(K, Ta) co-doped Ruddlesden-Popper Sr4Ti3O10 (2 K on Sr sites and 2 Ta on Ti sites per 2 formula units), lowest-energy arrangement found, stress-free, space group C2, axes of the ideal Ruddlesden-Popper cell with a ≤ b by r2SCAN+rVV10 (remark: not checked against measurements; the Ruddlesden-Popper cell can't hold tilts that may lower it) → cell parameter a 3.907 angstrom, unit-cell dimension b 3.907 angstrom, c-axis lattice constant 28.751 angstrom, formula-unit volume 219.47 Å³, average bond angle at anions shared by neighboring octahedra 169.9 °
zinc blende ZnS, stress-free by LDA → unit-cell parameter a 5.297 angstrom
Pca21 HfO2 with S replacing 3.12% of the anions, σ = 0, Hf32O62S2 supercell by HSE06 (remark: not checked against measurements) → unit-cell parameter a 5.274 angstrom, cell length b 5.073 angstrom, c-axis lattice parameter 5.077 angstrom
layered hexagonal (held flat) Al0.67Sc0.33N with C on 4.17% of the anion sites and O on 4.17% of the anion sites, stress-free, one quasi-random Al32Sc16C2N44O2 cell by r²SCAN (remark: not checked against measurements) → unit-cell parameter a 3.427 angstrom, c-axis lattice parameter 4.334 angstrom
perovskite SrHfO3 with 2 Gd for Sr and 1 Sr vacancy in 8 formula units, lowest arrangement found, stress-free, space group Pm, pseudocubic axes a ≤ b ≤ c by r2SCAN+rVV10 (remark: not checked against measurements) → cell parameter a 4.021 angstrom, unit-cell dimension b 4.044 angstrom, c-axis lattice constant 4.054 angstrom, formula-unit volume 65.91 Å³, average bond angle at anions shared by neighboring octahedra 153.2 °, maximum lattice angle deviation from 90° 0.9 °
(Si, C)-codoped Al0.75Sc0.25N in the layered hexagonal structure (buckling fixed at zero, 2.08% cation and 2.08% anion substitution, respectively), unstressed, disorder represented by a single Al35Sc12SiCN47 quasirandom cell by r²SCAN (remark: not checked against measurements) → unit-cell parameter a 3.392 angstrom, c-axis lattice parameter 4.272 angstrom
rock salt Al0.67Sc0.33N with As on 4.17% of the anion sites, unstressed, disorder represented by a single Al32Sc16N46As2 quasirandom cell by r2SCAN+rVV10 (remark: not checked against measurements) → unit-cell parameter a 4.287 angstrom
(Na, Ta) co-substituted perovskite CaTiO3 (2 Na on Ca sites and 2 Ta on Ti sites per 8 formula units), one quasirandom arrangement, vanishing stress tensor, sp. gr. P1, pseudocubic directions labeled so that a ≤ b ≤ c by r2SCAN+rVV10 (remark: not checked against measurements) → cell parameter a 3.824 angstrom, unit-cell dimension b 3.825 angstrom, c-axis lattice constant 3.841 angstrom, formula-unit volume 56.17 Å³
layered hexagonal (held flat) Al0.75Sc0.25N with Zn on 8.33% of the cation sites and Ti on 8.33% of the cation sites, stress-free, one quasi-random Al28Sc12Ti4Zn4N48 cell by PBEsol (remark: not checked against measurements) → unit-cell parameter a 3.421 angstrom, c-axis lattice parameter 4.292 angstrom
cerium-doped, cation-deficient Zn0.67Mg0.33O, hexagonal BN-like polymorph with planarity enforced, 2.08% dopant and 2.08% compensating vacancies on cation sites, unstressed, disorder represented by a single Zn30Mg16CeO48 quasirandom cell by PBEsol (remark: not checked against measurements) → unit-cell parameter a 3.461 angstrom, c-axis lattice parameter 4.382 angstrom
layered hexagonal (held flat) ZnO with Hf on 2.08% of the cation sites and compensating vacancies on 2.08% of the cation sites, stress-free, one quasi-random Zn46HfO48 cell by r²SCAN (remark: not checked against measurements) → unit-cell parameter a 3.413 angstrom, c-axis lattice parameter 4.519 angstrom
niobium nitride (NbN) (space group Fm-3m), P = 8 GPa, hydrostatic and constant by r²SCAN (remark: in r2SCAN the structure is unstable, or nearly so, even before it's strained) → a-axis lattice constant 4.377 angstrom [observed: NbN (cubic, Fm-3m) at ambient pressure: a = 4.39 Å (298 K)]
wurtzite-structure ZnS with 33.3% of its cation sites occupied by Mg, unstressed, disorder represented by a single Zn32Mg16S48 quasirandom cell by LDA (remark: not checked against measurements) → unit-cell parameter a 3.816 angstrom, c-axis lattice parameter 6.229 angstrom
rock salt AlN with As on 4.17% of the anion sites, stress-free, Al48N46As2 cell by LDA (remark: not checked against measurements) → unit-cell parameter a 4.076 angstrom
zb-AlN:B,Y with B on 4.17% and Y on 4.17% of cation sites, unstressed, disorder represented by a single Al44B2Y2N48 quasirandom cell by LDA (remark: not checked against measurements) → unit-cell parameter a 4.347 angstrom
zinc blende AlN with In on 4.17% of the cation sites and Y on 4.17% of the cation sites, stress-free, one quasi-random Al44In2Y2N48 cell by PBEsol (remark: not checked against measurements) → unit-cell parameter a 4.436 angstrom